Within rev-vdW-DF2//r2SCAN+rVV10, the reaction Al* + 3 F* + NH3(g) → Al vacancy + AlF2(NH2)(g) + HF(g) at a top Al atom (originally bonded to 5 F) on 5-coordinate surface site on α-AlF3(01-12) (1.92 nm² slab cell) (remark: r2SCAN+rVV10 missed its lab check on which materials etch) is found to have an overall reaction energy per atom removed of 5.58 eV.